DFT results

| Compound | Space group | System | Functional | Remark | Direction-averaged residual resistivity per atomic percent in the dilute limit [μΩ cm per at.%] | Δρ0,a/c in the dilute limit [μΩ cm per at.%] | Specific residual resistivity along the b axis (dilute limit) [μΩ cm per at.%] | c-axis residual resistivity per atomic percent in the dilute limit [μΩ cm per at.%] |
|---|---|---|---|---|---|---|---|---|
| titanium disilicide | Fddd, No. 70 | silicon antisite on the titanium site, with a the shortest axis and c the longest | r²SCAN + defect scattering theory | not checked against measurements | 22.5 | 22.5 | 21.4 | 23.6 |